First-principles data

| Formula | Symmetry | Method | Remark | Highest zone-center phonon [cm⁻¹] |
|---|---|---|---|---|
| tetragonal Cs2SrH4 | I4/mmm | GGA-PBEsol | without LO-TO splitting | 1100 |